DFT results

According to PBEsol, V$_2$HfTa$_2$C$_5$ (Immm) has a lattice constant a of 3.083 Å, a lattice constant b of 4.381 Å, a lattice constant c of 15.34 Å, a density of 11.26 g/cm³, a mean distance to the nearest neighbour of 2.129 Å and a shortest distance between two atoms of 2.080 Å.
In the lab, CrN (Fm-3m) shows a = 4.149 Å (face centred cubic). At the PBEsol level, cubic chromium(III) nitride (remark: not the ground state) shows a lattice constant a of 4.053 Å.